First-principles data

When the reaction O-H* + SiH2I2 → O-SiH2I* + HI at a full inhibitor layer of (dimethylamino)trimethylsilane (bound by SiMe3(NMe2) + H* → SiC3H9* + C2H7N; 0.7 per nm²) on SiOCH model surface of methylated a-SiO2 (2.8 Si-CH3/nm², 1.4 OH/nm²) (cell footprint 1.45 nm², gas pressure set to 10 Pa) is calculated with transition-state theory on HSE06-D3(BJ)//r2SCAN+rVV10 (remark: not checked against measurements; one patch of a glass that a learned potential made; the slab may have a lower form; with estimated vibrations), the activation energy for reaction out of the adsorbed state from the Arrhenius equation at 400 °C is 1.44 eV, the log10 of the first-order rate constant for reaction of the adsorbed species, in s⁻¹, at 400 °C is 1.3, the log10 of the backward rate constant (s⁻¹) at 400 °C is 3.9, the log10 of the desorption rate constant of the gaseous product in s⁻¹ at 400 °C is 12.3 and the log10 of the reaction probability per impingement at T = 400 °C is -10.7. We ran transition-state theory on HSE06-D3(BJ)//r2SCAN+rVV10 on the reaction Ru(dmbd)(CO)3 → Ru(dmbd)(CO)2* + CO (Ru(dmbd)(CO)3 = tricarbonyl(2,3-dimethylbutadiene)ruthenium) on amorphous MoO3 with 4.1 OH per nm² (a model of molybdenum's native oxide) (1.46 nm² cell, gas at 10 Pa) (remark: r2SCAN+rVV10 missed its lab check on sticking probabilities; an approximate top, which may be no true saddle; an electron probably moves on adsorption; its electronic state is in doubt; one patch of a glass that a learned potential made) and found that its activation energy for reaction out of the adsorbed state from the Arrhenius equation at 250 °C is 1.13 eV and its log10 of the first-order rate constant for reaction of the adsorbed species, in s⁻¹, at 250 °C is 2.5.